DFT-r2SCAN predicts that Sc₂Mg₇ (space group P3̄1m, No. 162) has a DOS at the Fermi level of 0.51 per eV per atom. r²SCAN+rVV10 shifted to the HSE06 gap predicts that NaCmPo₂ (space group R3̄m, No. 166) has a static refractive index n(0) of 2.90, an optical dielectric constant of 8.44, a RI at 589 nm of 3.56, an optical birefringence (λ → ∞) of 0.264, a birefringence at 589 nm of 0.604 and a direct absorption onset at α = 1 μm⁻¹ of 1.73 eV. DFT-r2SCAN predicts that Y₄Ga₃Sn (space group Pmm2, No. 25) (remark: metallic, and in good metals electrons carry most of the heat) has a bulk-to-shear modulus ratio of 1.48, a longitudinal wave speed cL of 4.89 km s⁻¹, a transverse speed of sound of 2.91 km s⁻¹, a mean sound velocity vm of 3.23 km s⁻¹, a Debye temperature θD of 329 K and an amorphous limit of the lattice thermal conductivity of 0.70 W/mK. DFT-r2SCAN gives Li3AlSiO5 (space group Pna21) a conduction-band effective mass along c of 0.51 m_0, a me* along a of 0.54 m_0 and an electron effective mass me* along the b direction of 0.59 m_0. r²SCAN with spin–orbit coupling gives C₈H₄N₈Tl₂ (space group C2/c, No. 15) an energy separation of the spin-split valence bands of 0.00 meV, a linear-in-k valence-band spin-splitting parameter of 0.00 eV Å, a conduction-electron spin splitting of 0.00 meV and a conduction-band spin-splitting coefficient α of 0.00 eV Å. DFT-r2SCAN predicts that RuSeS (space group Fdd2, No. 43) has a bulk-to-shear modulus ratio of 1.51, a longitudinal wave speed cL of 6.40 km s⁻¹, a transverse speed of sound of 3.79 km s⁻¹, a mean sound velocity vm of 4.20 km s⁻¹, a Debye temperature θD of 487 K and an amorphous limit of the lattice thermal conductivity of 1.2 W/mK. r²SCAN shifted to the HSE06 gap gives ABW-type RbAlSiO₄ a direct absorption onset at α = 1 μm⁻¹ of 7.65 eV, a calculated absorption threshold measured from the band-gap energy of 1.40 eV, a direct absorption onset at α = 10 μm⁻¹ of 8.14 eV, a direct-transition absorption coefficient α(589 nm) of 0.00 per μm and an ideal solar cell efficiency η (thickness L = 0.5 μm, direct absorption) of 0.0 %. DFT-r2SCAN predicts that TaW₃Mo₈ (space group Immm, No. 71) has an average QTAIM charge of Ta of 0.70 e, an average QTAIM charge of W of -0.15 e and an average QTAIM charge of Mo of -0.03 e. DFT-r2SCAN gives Y₂Fe₃Al (space group P6₃/mmc, No. 194) a spectral reflectance R(λ) at 450 nm of 52 %, a spectral reflectance R(λ) at 550 nm of 54 %, a spectral reflectance R(λ) at 633 nm of 53 % and a spectral reflectance R(λ) at 650 nm of 54 %. DFT-r2SCAN predicts that BaAg₂ (space group I4₁/amd, No. 141) has a formation energy of -0.27 eV atom⁻¹. DFT-r2SCAN predicts that Sc(TeO3)F (space group Pnna) has an O 2p electron count per atom (filled states) of 5.0, an occupied O 2p band center relative to the valence band maximum of -2.61 eV, a F 2p electron count per atom (filled states) of 5.6 and an occupied F 2p band center relative to the valence band maximum of -4.22 eV. DFT-r2SCAN gives Sr₃GaAlSn₂ (space group Imm2, No. 44) an interband part of Im ε(ω) at a photon energy of 3 eV of 12 and an interband part of Im ε(ω) at a photon energy of 5 eV of 5.3.